Task: estimate the r2SCAN with HSE06 band edges result for an iridium atom occupying a boron lattice site in zinc-blende boron monophosphide.
Answer: highest stable charge state 2 e

Task: estimate the r2SCAN+rVV10//rev-vdW-DF2 result for the reaction Ir(Cp)* → Ir* + (Cp)* on Ir(100) (remark: the same calculation in rev-vdW-DF2 missed its lab check; DFT didn't follow the whole path).
Answer: activation energy from the adsorbed reactant 1.49 eV

Task: estimate the RPBE ΔSCF on r2SCAN+rVV10 geometries result for a C atom (bonded to 3 H and Si; one of 3 alike) of intact adsorbed SiMe3(OMe) on pristine RuAl(110) (adsorbed at an areal density of 1.00/nm²) (remark: not checked against measurements; at best metastable, as a reacted form is lower; the hole is probably overscreened in this small cell; a charge-transfer final state, so the main line may lie higher).
Answer: core-level C 1s binding-energy shift (relative to C bonded to 3 H and Si in gaseous SiMe3(OMe), after adding the adsorbate-free surface's work function) 0.02 eV

Q: What does LAK on r2SCAN geometries give for GaN (P63mc) with Sn on 2.78% of the N sites (1.2×10²¹ cm⁻³) (periodic array of neutral dopants, at the undoped r2SCAN lattice, no spin-orbit coupling) (remark: not checked against measurements)?
A: The calculated band center of the lowest spin-minority impurity band in the band gap, measured from the valence band maximum is 1.42 eV, the calculated bottom of the lowest minority-spin dopant-induced band in the gap, with respect to the VBM is 1.36 eV, the calculated E_top − E_VBM of the lowest minority-spin in-gap impurity band is 1.44 eV, the occupancy of the lowest minority-spin impurity band in the band gap is 100 %, the percentage of the lowest minority-spin impurity band in the gap residing on Sn is 34 % and the site-projected weight on the neighbors of Sn (lowest in-gap impurity band, minority spin) is 23 %.

Q: What does r2SCAN-D4//rev-vdW-DF2 give for solid Cr(C13H19)2 (C13H19 has SMILES C=C(C)[CH-]C1=CCC2CC1C2(C)C) (molecular crystal, space group P212121, 8 formula units per primitive cell) (remark: the same calculation in rev-vdW-DF2 missed its lab check on differences between like compounds)?
A: The static-lattice sublimation energy is 114.4 kJ mol⁻¹, the ΔH_subl at 298 K (est., static energy less 2RT) is 109.4 kJ mol⁻¹ and the D4 dispersion correction to the static sublimation energy is 88.8 kJ mol⁻¹.

Q: What does B3LYP-D4/C-PCM give for the aqueous cleavage of the Ge-O bond of Ge(OH)3-OSiH3 (a cluster model of SiGe's oxide) by F⁻ (no further explicit waters, etchant at 1 mol/L, associative path) (remark: this method missed its lab check; with so few waters the barrier may be far off)?
A: The Gibbs free energy at 25 °C of the upper point relative to the lower point (points taken from the ωB97M-V barrier) is 66.8 kJ mol⁻¹.

Q: What does r2SCAN+rVV10 give for a C atom (in a molecule with no bond to the surface; bonded to N and 2 C) of intact adsorbed aniline on a-Si3N4 with 4.3 NH2/nm² and 4.3 NH/nm² (adsorbed at an areal density of 0.86/nm²) (remark: one small patch, and a learned potential made the glass; the surface is metastable, as it has a lower form)?
A: The C–N bond length is 1.39 Å, the d_C-C is 1.40 Å and the height along the surface normal, measured from the adsorbate-free slab's topmost heavy atom is 1.2 Å.

Q: What does CCSD(T)//ωB97X-D3(BJ) give for Sn(CH3)2Cl2 + HCl → Sn(CH3)Cl3 + CH4 (gas-phase protonolysis)?
A: The Δ_rH(298 K) is -86.9 kJ mol⁻¹.

Task: estimate the DFT-r2SCAN result for an In atom (with a share of the trapped electrons; neighbours O at 2.08, 2.25, 2.36 and 2.49 Å; nearest metal Zn at 2.76 Å; 1.8 Å from the defect) at an O vacancy with one H 4.4 Å away (charge -1; as H on metal; the missing O was bonded to 2 In and 2 Zn; the metals nearest to the vacant site are In at 1.8 Å, In at 2.0 Å, Zn at 2.2 Å, Zn at 3.2 Å and In at 3.5 Å) in amorphous In-Zn oxide (In:Zn = 2:1) (remark: a learned potential made the glass; the structure isn't a minimum in HSE06; it may ionize in a larger cell; metals trap two of the electrons, and in HSE06 such forms are almost never as stable as charge +1).
Answer: additional s electron count in the atom's sphere compared with its defect-free value 0.14

Q: What does DFT-PBEsol give for polar orthorhombic (Pca21) HfO2 with Sc on 12.5% of the cation sites and W on 6.25% of the cation sites (stress-free, one quasi-random Hf26Sc4W2O64 cell, uniform polarization reversal with the polar and spacer layers swapping roles) (remark: the same calculation in r2SCAN+rVV10 missed its lab check; another path to the same state is lower; real films switch at far lower fields)?
A: The intrinsic coercive field from the maximum slope of the switching path, forward is 11.2 MV/cm and the E_c,int from the path's maximum slope, backward direction is 15.6 MV/cm.

Q: What does DFT-r2SCAN give for an arsenic antisite on the gallium site complexed with a carbon atom occupying an arsenic lattice site in gallium monoarsenide (lowest formation energy configuration for each q)?
A: The V_rel (q = 0) is -20.0 Å³, the slope of the defect formation energy versus biaxial strain in the (001) plane (tensile positive) for charge state 0 is 104 meV/% and the ∂E_form/∂ε for [110] uniaxial loading with free lateral relaxation, tensile strain positive, charge 0 is 51 meV/%.

Task: estimate the HSE06 on r2SCAN geometries result for an O atom (neighbours Ga at 1.89 Å (which has 4 O), Zn at 2.02 Å (4 O), Zn at 2.04 Å (4 O), In at 2.13 Å (5 O); 2.64 Å from the defect) at an O vacancy (charge +2; the missing O was bonded to 2 In and 2 Ga; nearest metals Ga at 2.2 Å, In at 2.4 Å, In at 2.5 Å, Ga at 3.0 Å and Ga at 3.3 Å) in amorphous In-Ga-Zn-O (In:Ga:Zn = 2:3:1) (remark: such values missed their lab check; a learned potential made the glass).
Answer: ¹⁷O quadrupolar coupling constant C_Q 3.64 MHz and quadrupole asymmetry parameter η 0.59

Q: What does DFT-r2SCAN give for an O atom (bonded to 1 Ga and 3 Zn; 2.76 Å from the defect) at interstitial H (charge -1; as a hydroxyl; nearest metals Zn at 2.3 Å, Zn at 2.3 Å, Zn at 2.4 Å, Zn at 2.6 Å and Zn at 2.9 Å) in amorphous oxide of Ga and Zn in the atomic ratio 1:5 (remark: not checked against measurements; a learned potential made the glass; it may ionize in a larger cell; metals trap two of the electrons, and in HSE06 such forms are almost never as stable as charge +1; includes a lasting rearrangement of the glass; without the cell's charged background, about 0.2 eV higher per unit of positive charge; with the core hole its sign may differ)?
A: The initial-state contribution to the O 1s binding energy shift from the average over O atoms in the defect-free film is -0.16 eV and the ΔE_B(O 1s, initial state) with respect to the same site in the defect-free cell is -0.03 eV.

Q: What does ωB97M-V/C-PCM//B3LYP-D4 give for the aqueous reaction Si(NH2)2(OH)-NH2 + H2F3⁻ (Si–N scission, SiN_x cluster model) (1 M etchant, 3 more waters treated explicitly, associative channel, distinct from the lowest-lying path found) (remark: this method missed its lab check; ωB97M-V's Si-N barriers are far below those from measured etch rates)?
A: The ΔG‡ at 25 °C (maximum rise in G from the reactants or any prior minimum) is 30.0 kJ mol⁻¹.

Q: What does ωB97X-D3(BJ) give for the gas-phase insertion MoH2(EtCp)2 + SiF2 → MoH(SiHF2)(EtCp)2?
A: The distance between the Mo and H atoms of the reacting bond in the first reactant is 1.67 Å, the Mo–H Mayer bond order in the first reactant (reacting bond) is 0.84 and the Hirshfeld atomic charge on molybdenum in reactant 1 is 0.35 e.

Q: What does PBE0-D3(BJ) on r2SCAN+rVV10 geometries give for the reaction Nb-O + H2 → Nb-H + H-O of one molecule with one Nb-O bond in amorphous Nb2O5 (at one 1.88 Å bond picked for a low transition state and for a low product, with the attacked Nb bonded to 5 O, and the leaving O to 2 Nb at an angle of 99° to the bond) (remark: not checked against measurements; a learned potential made the glass; the search is unsure in glasses with a metal)?
A: The relative energy ΔE of the reactant complex (free gas + empty glass = 0) is 0.38 eV.